Within B2GP-PLYP-D3(BJ)//ωB97X-D3(BJ), gaseous Mo(NMe2)3⁺ (triplet, cation of: tris(dimethylamido)molybdenum) (remark: a ground state's spin is unsure) is found to have a singlet–triplet electronic energy gap (E_S − E_T) of 0.05 eV.
gaseous TaF(OH)⁺ (triplet, cation of: fluoro(hydroxo)tantalum) was studied in PBE0-D3(BJ)//ωB97X-D3(BJ) (remark: the singlet is spin-contaminated, so the true gap is probably about twice this), where its singlet–triplet electronic energy gap (E_S − E_T) equals 0.17 eV.
Within r2SCAN-D4//ωB97X-D3(BJ), gaseous IrF2⁻ (triplet, anion of: iridium difluoride) (remark: the singlet is spin-contaminated, so the true gap is probably about twice this) is found to have a singlet–triplet electronic energy gap (E_S − E_T) of 0.38 eV.
Within PBE0-D3(BJ)//ωB97X-D3(BJ), gaseous Te(SiH3)⁺ (triplet, cation of: (silyl)tellurium) (remark: the singlet is spin-contaminated, so the true gap is probably about twice this) is found to have a singlet–triplet electronic energy gap (E_S − E_T) of 0.35 eV.
Within B2GP-PLYP-D3(BJ)//ωB97X-D3(BJ), gaseous NiHF (name: fluorohydridonickel) (remark: the singlet is spin-contaminated, so the true gap is probably about twice this) is found to have a singlet–triplet electronic energy gap (E_S − E_T) of 0.76 eV.
Within PBE0-D3(BJ)//ωB97X-D3(BJ), gaseous Mo(O)H2 (name: dihydridooxomolybdenum) (remark: the singlet is spin-contaminated, so the true gap is probably about twice this) is found to have a singlet–triplet electronic energy gap (E_S − E_T) of 0.34 eV.
gaseous WSF⁺ (triplet, cation of: fluorosulfidotungsten) was studied in ωB97M-V//ωB97X-D3(BJ) (remark: the singlet is spin-contaminated, so the true gap is probably about twice this), where its singlet–triplet electronic energy gap (E_S − E_T) equals 0.26 eV.
Within B2GP-PLYP-D3(BJ)//ωB97X-D3(BJ), gaseous TiCl(NH2)2⁻ (triplet, anion of: diamidochlorotitanium) (remark: the singlet is spin-contaminated, so the true gap may differ much; a ground state's spin is unsure) is found to have a singlet–triplet electronic energy gap (E_S − E_T) of 0.20 eV.
gaseous MoBr2(CO)2 (name: dibromodicarbonylmolybdenum) was studied in PBE0-D3(BJ)//ωB97X-D3(BJ) (remark: the singlet is spin-contaminated, so the true gap is probably about twice this), where its singlet–triplet electronic energy gap (E_S − E_T) equals 0.20 eV.
gaseous MoO(OMe)⁺ (triplet, cation of: methoxooxomolybdenum) was studied in ωB97M-V//ωB97X-D3(BJ) (remark: the singlet is spin-contaminated, so the true gap is probably about twice this), where its singlet–triplet electronic energy gap (E_S − E_T) equals 0.32 eV.
Within PBE0-D3(BJ)//ωB97X-D3(BJ), gaseous NiCl2(SMe2) (name: dichloro(dimethyl sulfide)nickel) (remark: the singlet is spin-contaminated, so the true gap may differ much) is found to have a singlet–triplet electronic energy gap (E_S − E_T) of 0.40 eV.
gaseous RhCp(PH3) (name: (cyclopentadienyl)(phosphine)rhodium) was studied in PBE0-D3(BJ)//ωB97X-D3(BJ) (remark: the singlet is spin-contaminated, so the true gap may differ much; a ground state's spin is unsure), where its singlet–triplet electronic energy gap (E_S − E_T) equals 0.14 eV.
gaseous TiFCl2⁻ (triplet, anion of: dichlorofluorotitanium) was studied in PBE0-D3(BJ)//ωB97X-D3(BJ) (remark: the singlet is spin-contaminated, so the true gap may differ much), where its singlet–triplet electronic energy gap (E_S − E_T) equals 0.24 eV.
gaseous TiCpH2⁻ (triplet, anion of: (cyclopentadienyl)dihydridotitanium) was studied in r2SCAN-D4//ωB97X-D3(BJ) (remark: the singlet is spin-contaminated, so the true gap is probably about twice this), where its singlet–triplet electronic energy gap (E_S − E_T) equals 0.27 eV.
Within B2GP-PLYP-D3(BJ)//ωB97X-D3(BJ), gaseous AuF2⁺ (triplet, cation of: gold difluoride) (remark: the singlet is spin-contaminated, so the true gap is probably about twice this) is found to have a singlet–triplet electronic energy gap (E_S − E_T) of 0.12 eV.
gaseous Pt(acac)⁻ (triplet, anion of: (acetylacetonato)platinum) was studied in r2SCAN-D4//ωB97X-D3(BJ) (remark: the singlet is spin-contaminated, so the true gap may differ much), where its singlet–triplet electronic energy gap (E_S − E_T) equals 0.17 eV.
Within PBE0-D3(BJ)//ωB97X-D3(BJ), gaseous BS⁺ (triplet, cation of: boron monosulfide) (remark: the singlet is spin-contaminated, so the true gap is probably about twice this) is found to have a singlet–triplet electronic energy gap (E_S − E_T) of 0.11 eV.
gaseous Ti(NEtMe)2 (name: bis(ethylmethylamido)titanium) was studied in ωB97M-V//ωB97X-D3(BJ) (remark: the singlet is spin-contaminated, so the true gap is probably about twice this), where its singlet–triplet electronic energy gap (E_S − E_T) equals 0.27 eV.
Within r2SCAN-D4//ωB97X-D3(BJ), gaseous IrCl(CO) (name: carbonylchloroiridium) (remark: the singlet is spin-contaminated, so the true gap is probably about twice this) is found to have a singlet–triplet electronic energy gap (E_S − E_T) of 0.24 eV.
Within r2SCAN-D4//ωB97X-D3(BJ), gaseous MoCl4(OEt)⁻ (triplet, anion of: tetrachloro(ethoxo)molybdenum) (remark: the singlet is spin-contaminated, so the true gap is probably about twice this) is found to have a singlet–triplet electronic energy gap (E_S − E_T) of 0.38 eV.
Within ωB97M-V//ωB97X-D3(BJ), gaseous NiCpF (name: (cyclopentadienyl)fluoronickel) (remark: the singlet is spin-contaminated, so the true gap is probably about twice this) is found to have a singlet–triplet electronic energy gap (E_S − E_T) of 0.54 eV.
Within ωB97M-V//ωB97X-D3(BJ), gaseous ZrCpH2⁻ (triplet, anion of: (cyclopentadienyl)dihydridozirconium) (remark: the singlet is spin-contaminated, so the true gap may differ much) is found to have a singlet–triplet electronic energy gap (E_S − E_T) of 0.18 eV.
Within r2SCAN-D4//ωB97X-D3(BJ), gaseous Ni(OH)⁺ (triplet, cation of: hydroxonickel) (remark: the singlet is spin-contaminated, so the true gap is probably about twice this) is found to have a singlet–triplet electronic energy gap (E_S − E_T) of 0.46 eV.
gaseous MoH2Cl2 (name: dichlorodihydridomolybdenum) was studied in B2GP-PLYP-D3(BJ)//ωB97X-D3(BJ) (remark: the singlet is spin-contaminated, so the true gap is probably about twice this), where its singlet–triplet electronic energy gap (E_S − E_T) equals 0.34 eV.
gaseous ZrMeF (name: fluoro(methyl)zirconium) was studied in PBE0-D3(BJ)//ωB97X-D3(BJ) (remark: the singlet is spin-contaminated, so the true gap may differ much; a ground state's spin is unsure), where its singlet–triplet electronic energy gap (E_S − E_T) equals 0.12 eV.
Within ωB97M-V//ωB97X-D3(BJ), gaseous MoH2F3⁺ (triplet, rearranged, cation of: trifluorodihydridomolybdenum) (remark: the singlet is spin-contaminated, so the true gap is probably about twice this) is found to have a singlet–triplet electronic energy gap (E_S − E_T) of 0.33 eV.
Within PBE0-D3(BJ)//ωB97X-D3(BJ), gaseous WCl4(OH)⁻ (triplet, anion of: tetrachloro(hydroxo)tungsten) (remark: the singlet is spin-contaminated, so the true gap is probably about twice this) is found to have a singlet–triplet electronic energy gap (E_S − E_T) of 0.35 eV.
gaseous TiF2Cl⁻ (triplet, anion of: chlorodifluorotitanium) was studied in PBE0-D3(BJ)//ωB97X-D3(BJ) (remark: the singlet is spin-contaminated, so the true gap may differ much; a ground state's spin is unsure), where its singlet–triplet electronic energy gap (E_S − E_T) equals 0.20 eV.
Within PBE0-D3(BJ)//ωB97X-D3(BJ), gaseous RuO3F⁻ (triplet, anion of: fluorotrioxoruthenium) (remark: the singlet is spin-contaminated, so the true gap is probably about twice this) is found to have a singlet–triplet electronic energy gap (E_S − E_T) of 0.25 eV.
gaseous RhCl(CO) (name: carbonylchlororhodium) was studied in ωB97M-V//ωB97X-D3(BJ) (remark: the singlet is spin-contaminated, so the true gap may differ much; a ground state's spin is unsure), where its singlet–triplet electronic energy gap (E_S − E_T) equals 0.13 eV.
Within PBE0-D3(BJ)//ωB97X-D3(BJ), gaseous MoCpBr2⁻ (triplet, anion of: dibromo(cyclopentadienyl)molybdenum) (remark: the singlet is spin-contaminated, so the true gap may differ much) is found to have a singlet–triplet electronic energy gap (E_S − E_T) of 0.32 eV.
gaseous OsH⁻ (triplet, anion of: osmium monohydride) was studied in B2GP-PLYP-D3(BJ)//ωB97X-D3(BJ) (remark: the singlet is spin-contaminated, so the true gap is probably about twice this; a ground state's spin is unsure; spin-contaminated), where its singlet–triplet electronic energy gap (E_S − E_T) equals 0.28 eV.